crystal; space group; case; functional; remark; result
monoclinic KO3Cl; P21/m; neutral Cl vacancy, 40-atom cell; PBE+rVV10L; -; "net spin moment of the cell 1.002 μB; largest spin moment on one atom 0.340 μB"
SiO2; P212121; Ga substituting for Si (GaSi) (site 1 of 2), on 1 of 8 sublattice sites; DFT-PBEsol; -; "net spin moment of the cell 1 μB; largest spin moment on one atom 0.119 μB"
GaAl5N6; R3; Pb substituting for Ga (PbGa), on 1 of 4 sublattice sites; DFT-PBEsol; -; "net spin moment of the cell 0.936 μB; largest spin moment on one atom 0.139 μB"
K2BrCl; P4/mmm; neutral missing Cl atom (VCl), supercell of 32 atoms; WC; -; "net spin moment of the cell 1 μB; largest spin moment on one atom 0.132 μB"
BN; P-6m2; neutral missing N atom (VN) (site 2 of 2), supercell of 36 atoms; optB88-vdW; -; "net spin moment of the cell 1 μB; largest spin moment on one atom 0.184 μB"
In2Ga4SeS5; -; Ge substituting for Ga (site 1 of 4) in a sheet, 1 in 12; DFT-PBE; doubtful; "net spin moment of the cell 0.500 μB; largest spin moment on one atom 0.070 μB"
SrMg2As2; P-3m1; neutral As vacancy, under -3% of biaxial strain in the (0001) plane (on the ordered crystal's own axes), 30-atom cell; DFT (LDA); doubtful; "net spin moment of the cell 0.000 μB; largest spin moment on one atom 0.000 μB"
alpha-Mn3O4; -; neutral native O interstitial (O(i)), supercell of 28 atoms; r²SCAN+rVV10; not the ground state; "net spin moment of the cell 50 μB; largest spin moment on one atom 3.995 μB"
Li2AgSb; Cmcm; Te substituting for Sb (TeSb), on 1 of 8 sublattice sites; WC; doubtful; "net spin moment of the cell 0.215 μB; largest spin moment on one atom 0.018 μB"
GeSi5N8; Pm; neutral N vacancy (site 5 of 8), 28-atom cell; DFT-PBEsol; doubtful; "net spin moment of the cell 0.500 μB; largest spin moment on one atom 0.076 μB"
Ni20B6Sn3; Fm-3m; neutral missing Ni atom (VNi) (3-fold site), supercell of 29 atoms; WC; doubtful; net spin moment of the cell 0.000 μB
Mg3ZnO4; Pm-3m; Li substituting for Zn (LiZn), on 1 of 8 sublattice sites; PBE+U; doubtful; "net spin moment of the cell 0.259 μB; largest spin moment on one atom 0.021 μB"
Mg3Cd3SeTe5; P3m1; In substituting for Cd (site 2 of 3), 11.1% In; DFT (r2SCAN); doubtful; "net spin moment of the cell 0.344 μB; largest spin moment on one atom 0.078 μB"
Sc2Ge2Te5; P-3m1; Sb substituting for Te (SbTe) (next to 3 Sc), on 1 of 20 sublattice sites; rev-vdW-DF2; doubtful; "net spin moment of the cell 0.338 μB; largest spin moment on one atom 0.060 μB"
Ti4Pt4Ge3Si; Amm2; Sc substituting for Ti (ScTi) (site 2 of 3), on 1 of 8 sublattice sites; optB88-vdW; doubtful; "net spin moment of the cell 0.002 μB; largest spin moment on one atom 0.000 μB"
CuFeHf2O6; R3; neutral native Hf interstitial (Hf(i)), supercell of 40 atoms; DFT (r2SCAN); -; "net spin moment of the cell 16 μB; largest spin moment on one atom 3.478 μB"